Calculated properties

r²SCAN ΔSCF on r²SCAN+rVV10 geometries gives a Si atom (bonded to 4 O, and to N of the surface) of intact adsorbed Si(OEt)4 on uncovered, distorted (100) face of TaN in its cubic phase (adsorbate coverage of 0.65 per nm²) (remark: not checked against measurements; the thin slab distorts; the surface is metastable, as it has a lower form; the slab is probably too thin, so it may be 0.4 eV off) an initial-state part of the Si 2p3/2 shift (relative to Si bonded to 4 O in gaseous Si(OEt)4, after adding the adsorbate-free surface's work function) of 1.52 eV.
r²SCAN ΔSCF on r²SCAN+rVV10 geometries predicts that a Si atom (bonded to 3 C and Cl) of intact adsorbed SiMe3Cl on clean Cu2O(111) slab (adsorbate coverage of 0.81 per nm²) (remark: not checked against measurements; another termination may be more stable; the surface is metastable, as it has a lower form; includes a rearrangement of the slab; at best metastable, as a reacted form is lower) has an initial-state effect on the Si 2p3/2 CLBE shift, referenced to Si bonded to 3 C and Cl in SiMe3Cl vapor of 1.42 eV.